{"compound": "irarsite (IrAsS)", "space_group": "#198", "system": "holes", "method": "HSE06 + SOC", "maximum power factor divided by relaxation time at room temperature [×10¹⁰ W/(m K² s)]": 17, "maximum power factor divided by relaxation time at 600 K [×10¹⁰ W/(m K² s)]": 51, "maximum power factor divided by relaxation time at 900 K [×10¹⁰ W/(m K² s)]": 78}
{"compound": "BaMgPF", "space_group": "#129", "system": "holes", "method": "HSE06 + SOC", "maximum power factor divided by relaxation time at room temperature [×10¹⁰ W/(m K² s)]": 21, "maximum power factor divided by relaxation time at 600 K [×10¹⁰ W/(m K² s)]": 43, "maximum power factor divided by relaxation time at 900 K [×10¹⁰ W/(m K² s)]": 68}
{"compound": "cubic TlI", "system": "holes", "method": "HSE06 + SOC", "maximum power factor divided by relaxation time at room temperature [×10¹⁰ W/(m K² s)]": 77, "maximum power factor divided by relaxation time at 600 K [×10¹⁰ W/(m K² s)]": 130, "maximum power factor divided by relaxation time at 900 K [×10¹⁰ W/(m K² s)]": 160}
{"compound": "KBiO2", "space_group": "C2/c", "system": "holes", "method": "r2SCAN + SOC", "maximum power factor divided by relaxation time at room temperature [×10¹⁰ W/(m K² s)]": 8.7, "maximum power factor divided by relaxation time at 600 K [×10¹⁰ W/(m K² s)]": 23, "maximum power factor divided by relaxation time at 900 K [×10¹⁰ W/(m K² s)]": 32}
{"compound": "Hg2Ge2As3P", "space_group": "#5", "system": "n-type conduction", "method": "HSE06 + SOC", "max. power factor/τ (Seebeck magnitude ≥ 100 μV/K, T = 300 K) [×10¹⁰ W/(m K² s)]": 0.69}
{"compound": "Ca5Ga6O14", "space_group": "#36", "system": "holes", "method": "r2SCAN + SOC", "remark": "The holes are so heavy that they may hop rather than move in bands, which the calculation assumes", "maximum power factor divided by relaxation time at room temperature [×10¹⁰ W/(m K² s)]": 9.3, "maximum power factor divided by relaxation time at 600 K [×10¹⁰ W/(m K² s)]": 9.5, "maximum power factor divided by relaxation time at 900 K [×10¹⁰ W/(m K² s)]": 8.8}
{"compound": "Ag5SbS4", "space_group": "#36", "system": "holes", "method": "HSE06 + SOC", "maximum power factor divided by relaxation time at room temperature [×10¹⁰ W/(m K² s)]": 12, "maximum power factor divided by relaxation time at 600 K [×10¹⁰ W/(m K² s)]": 23, "maximum power factor divided by relaxation time at 900 K [×10¹⁰ W/(m K² s)]": 31}
{"compound": "YMgGa", "space_group": "#189", "system": "holes", "method": "r2SCAN + SOC", "remark": "The undoped crystal's own electrons and holes change the coefficient by 10 μV/K or more up to 10²⁰ per cm³ at 300 K, up to 10²¹ at 600 K and up to 10²¹ at 900 K, and the second set's often at heavier doping and lower temperature too. Those values, of which some even have their sign reversed, hang on the overlap, and on giving electrons and holes the same relaxation time. r2SCAN can close a real gap. HSE06 gives these bands no gap", "maximum power factor divided by relaxation time at room temperature [×10¹⁰ W/(m K² s)]": 3.2, "maximum power factor divided by relaxation time at 600 K [×10¹⁰ W/(m K² s)]": 10, "maximum power factor divided by relaxation time at 900 K [×10¹⁰ W/(m K² s)]": 12}